{"formula": "SnCaI4", "sg": "C2/m", "xc": "Boltzmann equation in r2SCAN+rVV10", "remark": "relaxed again to an a axis 7% shorter than its try's", "off-diagonal share of the lattice thermal conductivity at 300 K from r2SCAN Boltzmann transport [%]": 6.43, "r2SCAN Boltzmann-transport lattice thermal conductivity anisotropy (highest/lowest direction) at 300 K": 3.80, "r2SCAN BTE phonon thermal conductivity κ_ph in the direction of poorest heat conduction at 300 K [W/m-K]": 0.39, "mean fractional phonon linewidth at T = 300 K from r²SCAN Boltzmann transport calculations [%]": 3.55, "directionally averaged lattice thermal conductivity κ_L at 300 K from the r2SCAN phonon BTE [W/m-K]": 1.02}
{"formula": "ZrCu4Se4", "sg": "I-42m", "xc": "Boltzmann equation in r2SCAN", "off-diagonal share of the lattice thermal conductivity at 300 K from r2SCAN Boltzmann transport [%]": 6.13, "r2SCAN Boltzmann-transport lattice thermal conductivity anisotropy (highest/lowest direction) at 300 K": 1.32, "r2SCAN BTE phonon thermal conductivity κ_ph in the direction of poorest heat conduction at 300 K [W/m-K]": 1.60, "mean fractional phonon linewidth at T = 300 K from r²SCAN Boltzmann transport calculations [%]": 3.90, "directionally averaged lattice contribution to the thermal conductivity at 300 K (DFT, r2SCAN) [W/m-K]": 1.94}
{"formula": "K2AsS3", "sg": "C2/m", "xc": "Boltzmann equation in r2SCAN", "off-diagonal share of the lattice thermal conductivity at 300 K from r2SCAN Boltzmann transport [%]": 18.86, "r2SCAN Boltzmann-transport lattice thermal conductivity anisotropy (highest/lowest direction) at 300 K": 1.36, "r2SCAN BTE phonon thermal conductivity κ_ph in the direction of poorest heat conduction at 300 K [W/m-K]": 0.77, "mean fractional phonon linewidth at T = 300 K from r²SCAN Boltzmann transport calculations [%]": 4.41, "directionally averaged lattice contribution to the thermal conductivity at 300 K (DFT, r2SCAN) [W/m-K]": 0.90}
{"formula": "Tm2BaO4", "sg": "Cmcm", "xc": "Boltzmann equation in r2SCAN", "off-diagonal share of the lattice thermal conductivity at 300 K from r2SCAN Boltzmann transport [%]": 4.51, "r2SCAN anisotropy ratio (max/min) of the lattice thermal conductivity κ_L at 300 K": 1.66, "lattice thermal conductivity along the least conductive direction at 300 K (r2SCAN) [W/m-K]": 6.18, "mode-averaged phonon linewidth normalized by frequency at 300 K with the r2SCAN meta-GGA [%]": 2.3, "directionally averaged lattice thermal conductivity κ_L at 300 K from the r2SCAN phonon BTE [W/m-K]": 7.64}